Compound & Space group & Case & Functional & Remark & Result \\
\hline
amorphous InGaZnO_x (In/Ga/Zn molar ratio 3/2/1) & - & O atom (bonded to 1 In, 2 Ga and 1 Zn at 1.89 to 2.24 Å), defect-free, quenched sample 2 & LAK on r2SCAN geometries & such values missed their lab check; a learned potential made the glass & C_Q (e²qQ/h) of ¹⁷O -1.72 MHz \\
the aqueous oxidation of the Si-Si bond of SiH(GeH3)(SiH3)-SiH3 (a cluster model of SiGe) by HO2⁻ & - & 3 further explicit waters, etchant at 1 mol/L, multistep oxidation & ωB97M-V/SMD//B3LYP-D4 & this method missed its lab check; the change with temperature is unreliable & Gibbs free energy barrier at 80 °C (largest rise from the reactants or any preceding minimum) 57.8 kJ mol⁻¹; log10 k (Eyring, per bond, k in s⁻¹, 80 °C, 1 M etchant) 4.3 \\
3-layer H-MoTe2 with AbA CaC AbA stacking & - & sites lettered from the bottom, anions in capitals, in an applied vertical field D/ε0, positive upward, atoms held fixed & HSE06 on r2SCAN+rVV10 geometries & not checked against measurements & electronic contribution to the vertical polarizability per unit area over ε_0 (field derivative of the potential step) 18.73 angstrom \\
Si-Si bond-breaking attack of HF2⁻(aq) on the Si(SiH3)2(OH)-SiH3 cluster model of silicon & - & 4 further explicit waters, etchant at 1 mol/L, associative path & r2SCAN-D4/SMD//B3LYP-D4 & this method missed its lab check; no saddle was found, so a constrained structure stands in for it & Gibbs free energy ΔG at 25 °C of the second transition state, in which the Si–Si bond breaks, referenced to infinitely separated reactants 72.0 kJ mol⁻¹ \\
reaction Al(EtCp)Cl2* → Al(EtCp)Cl* + Cl* on Al-terminated RuAl(100) & - & - & RPBE//rev-vdW-DF2 & the saddle has no imaginary mode on a rigid slab & forward barrier E_a,fwd, referenced to the adsorbed reactant 0.19 eV; E_a,app (from the gas-phase reactant) -0.72 eV \\
rutile MgF2 & P42/mnm & La replacing Mg, with the pure elements as reservoirs & rev-vdW-DF2 with HSE06 band edges & not converged with the cell's size; not checked against measurements & defect formation energy at mid-gap -0.57 eV; favoured charge state with the Fermi energy at the middle of the band gap 1 e \\
amorphous InGaZnO4 (cooled at 270 K/ps) & - & O atom (bonded to 2 In and 1 Zn; 3.99 Å from the defect) at an O vacancy (charge +2; the missing O was bonded to 1 In, 1 Ga and 1 Zn; nearest metals Zn at 2.1 Å, In at 2.5 Å, Ga at 3.0 Å, Ga at 3.1 Å and Ga at 3.5 Å) & r²SCAN & not checked against measurements; a learned potential made the glass; without the cell's charged background, about 0.2 eV higher per unit of positive charge; with the core hole its sign may differ & initial-state O 1s core-level binding energy shift relative to the O average in the defect-free film -0.36 eV; O 1s binding energy shift without final-state effects, relative to the same atom in the absence of the defect -0.10 eV \\
hexagonal La2O3 & - & Ni replacing La & r2SCAN with HSE06 band edges & less sure for a partly filled d or f shell; r2SCAN misplaces the host's 4f levels; the carriers may be the host's own; a charge may not be stable; the host's gap may be too narrow; this method missed its lab check & (+2/+3) defect level above the top of the valence band 0.69 eV; (+2/+3) defect level below the bottom of the conduction band 4.59 eV \\
P21/c monoclinic phase of ZrO2 with Yb dopants at 18.8% of cation sites and charge-neutralizing O vacancies at 4.69% of sites & - & stress-free, one quasi-random Zr26Yb6O61 cell & r²SCAN & not checked against measurements; the polar phase is strongly distorted; the monoclinic phase is strongly distorted & energy relative to the polar orthorhombic Pca2_1 phase -24.4 meV per formula unit \\
the gas-phase dissociative electron attachment e⁻ + Ge(CH2SiMe3)Cl3 → GeCl3⁻ + CH2SiMe3 & - & - & PBE0-D3(BJ)//ωB97X-D3(BJ) & not checked against measurements & minimum energy thermochemically required for the reaction at 0 K -0.41 eV \\
dissociation step Mo(HBr)(NH)(ad) → Mo(NH)(ad) + HBr(ad) on β-Mo2N(001) with mixed Mo/N termination & - & - & r2SCAN+rVV10//rev-vdW-DF2 & the same calculation in rev-vdW-DF2 missed its lab check & forward barrier E_a,fwd, referenced to the adsorbed reactant 0.32 eV \\
diamond cubic Si & Fd-3m & In on Si's site next to interstitial Cu, charge 0, atom: Cu with 9 Si at 2.41 to 2.85 Å and 1 In at 2.69 Å, part of the defect & PBEsol ΔSCF on r2SCAN geometries & such values missed their lab check, which had only other elements; one k-point can split like atoms by about 0.3 eV & Cu 2p binding energy minus that of interstitial copper in charge state +1 -0.48 eV \\
the aqueous cleavage of the Ga-As bond of GaCl2(H2O)-AsH2 (a cluster model of GaAs) by OH⁻ & - & 3 further explicit waters, etchant at 1 mol/L, hydrolysis & LC-ωPBE-D3(BJ)/SMD//B3LYP-D4 & this method missed its lab check; the metal has fewer neighbors than in many solids, so may react far more easily than its film; the metal may hold too few waters; ωB97M-V's barriers on metals are below measured ones & Gibbs free energy barrier at 25 °C (largest rise from the reactants or any preceding minimum) 110.7 kJ mol⁻¹; log10 k (Eyring, per bond, k in s⁻¹, 25 °C, 1 M etchant) -6.6 \\
gaseous MnCl(CO)2 & - & name: dicarbonylchloromanganese & B2GP-PLYP-D3(BJ)//ωB97X-D3(BJ) & not checked against measurements; spin-contaminated & vertical IP 7.21 eV; adiabatic ionization energy (AIE) 6.68 eV; vertical electron affinity 0.92 eV \\
hydroxylated bixbyite Y2O3(111), with 3.1 bridging OH per nm² & - & surface O atom (bonded to H and 3 Y; 0.1 Å below the surface's top heavy atom; one of 3 alike) & r2SCAN ΔSCF on r2SCAN+rVV10 geometries & its lab check passed, but had no case like this & O 1s photoelectron peak position on a vacuum-referenced binding-energy scale calibrated with one experimental line 535.96 eV; ΔE_B(O 1s) relative to the substrate line 3.07 eV; ΔBE_initial(O 1s) vs. substrate peak 1.69 eV; core-hole screening contribution to the O 1s BE shift relative to the substrate signal 1.38 eV \\
Si2H6/Mo(111) adsorption system & - & - & detailed balance with unit sticking on r2SCAN+rVV10//rev-vdW-DF2 & the same calculation in rev-vdW-DF2 missed its lab check on binding energies; some starts fell apart, so it may be short-lived & lg(k_des/s⁻¹) at T = 200 °C -7.7; lg(k_des/s⁻¹) at T = 300 °C -3.4; lg(k_des/s⁻¹) at T = 400 °C -0.4 \\
an isolated pair of neutral Li and Ne atoms & - & lowest electronic state found, head-on collision, by centre-of-mass energy & scalar-relativistic MP2 & not checked against measurements & distance of closest approach at 1 eV 1.466 angstrom; distance of closest approach at 3 eV 1.230 angstrom; distance of closest approach at 10 eV 0.991 angstrom; distance of closest approach at 30 eV 0.777 angstrom; distance of closest approach at 100 eV 0.527 angstrom; distance of closest approach at 300 eV 0.3118 angstrom \\
Ir(111) with one fcc-bound O atom per four top-layer Ir atoms (2×2 periodicity) & - & surface Ir atom (bonded to O and 9 Ir, and to N of the adsorbate; 1.0 Å below the adsorbate-free surface's top heavy atom) beside intact adsorbed NH2, coverage 0.98 per nm² & RPBE ΔSCF on r2SCAN+rVV10 geometries & - & Ir 4f7/2 BE (vs. E_F, one-point calibration to experiment) 60.95 eV; ΔE_B(Ir 4f7/2) relative to the substrate line 0.14 eV \\
the gas-phase reaction MoOF4 + SiH(NH2)3 → MoH(OSi(NH2)3)F4 & - & second reactant: a molecular model of a hydride on nitride; surface modeled: silicon nitride & PW6B95-D3(BJ)//ωB97X-D3(BJ) & not checked against measurements; another of the model's groups binds in the highest saddle, which may lie too low & singlet TS enthalpy relative to isolated reactants (T = 298 K) 45.2 kJ mol⁻¹ \\
Nb2B3 & Cmcm & r2SCAN structure, axes c < a < b & LAK & - & ballistic conductance per unit area across the (111) plane 0.731 ×10¹⁵ S/m² \\
gaseous SiH3(SH) & - & name: (sulfanyl)silane & CCSD(T)//ωB97X-D3(BJ) & not checked against measurements & vertical IP 10.01 eV; adiabatic ionization energy (AIE) 9.71 eV \\
gas-phase protolysis Ir(EtCp)(cod) + N2H4 → Ir(NH2NH)(cod) + EtCpH & - & EtCpH: 1-ethylcyclopentadiene, cod: 1,5-cyclooctadiene & ωB97X-D3(BJ) & - & r_Ir–N (new bond in product 1) 2.01 angstrom; first-product Mayer bond order for the newly created Ir–N bond 1.26; Hirshfeld partial charge on the Ir atom of the first product 0.14 e; newly formed H–C bond distance in product 2 1.11 angstrom; Mayer bond order between the newly bonded H and C atoms in the second product 0.92 \\
the reaction Rh(C2H4)2(Cp)* → Rh(cyclo[CCHCHCHCH])(C2H4)2* + H* on Rh(111) precovered with 5.1 O per nm² & - & 1.57 nm² cell & rev-vdW-DF2 & - & d(C–H) at the transition state for the bond being cleaved 1.64 angstrom; absolute value of the transition-state imaginary frequency, frozen slab 749 cm^-1; net Bader charge on the adsorbate in the activated complex 0.34 e; zero-point energy contribution to the forward activation barrier -0.20 eV \\
antipolar orthorhombic (Pbca) HfO2 with Y on 6.25% of the cation sites and Ta on 6.25% of the cation sites & - & stress-free, one quasi-random Hf28Y2Ta2O64 cell & r²SCAN & not checked against measurements & shortest lattice parameter of the pseudocubic cell 5.019 angstrom; middle pseudocubic lattice parameter 5.074 angstrom; max(a_pc, b_pc, c_pc) 5.235 angstrom \\